[r2SCAN] Ag1 Cu1 Zr1 (No. 107) (remark: without LO-TO splitting): highest optical phonon frequency at Γ = 209 cm⁻¹
[DSH] GaSbSe (Pm): calculated band gap = 1.79 eV
[r2SCAN] In2O3 (C2/m): theoretical density = 7.531 g/cm³, avg. NN distance rNN = 2.135 Å, a-axis lattice constant = 13.68 Å, length of lattice vector b = 3.300 Å, lattice parameter c = 8.298 Å, lattice angle β of the conventional cell = 101.5 deg; vs experiment: In2O3 (phase not stated): density 7.179 g/cm³ (cubic)
[PBEsol] Ge5 S1 Te4 (No. 160) (remark: doubtful: it relaxed to a cell whose proportions differ from the given one's by over 8%): calculated lowest direct bandgap = 0.879 eV
[N12] Al1 As4 Ga1 Mg1 Sn1 (No. 82) (remark: without LO-TO splitting): highest optical phonon frequency at Γ = 336 cm⁻¹
[SevenNet-0 (machine-learned potential)] KGaO2 (I-42d): lowest optical-branch frequency at the BZ center (negative for an imaginary mode) = 84.88 cm⁻¹
[PET-OMAD-S (machine-learned potential)] Sc1 Sr1 Te4 Y1 (No. 10), under biaxial strain of +0.8% in the (001) plane (remark: without LO-TO splitting): highest optical phonon frequency at Γ = 216 cm⁻¹
[HSE06] ZrMo3CN3 (P3m1): calculated band gap = 0.00 eV